Calculated properties

crystal  system  functional  remark  band velocity relative to the undoped band's (corrected for the array's band folding, at the Fermi surface)  spectral weight kept by the unfolded band (at the Fermi surface) [%]  share of the band on P (at the Fermi surface) [%]  share of the band on the replaced atom before doping (at the Fermi surface) [%]
phosphorus-doped 3C-SiC (F-43m) with [P_Si] = 4.5×10²⁰ cm⁻³ (0.926% of that sublattice)  periodic array of neutral dopants, at the undoped r2SCAN lattice, no spin-orbit coupling  r2SCAN  not checked against measurements  1  98  1.9  0.6